With DFT-LDA, we obtain for tetragonal CdNaKTe2 [No. 119] a calculated band gap of 0.88 eV.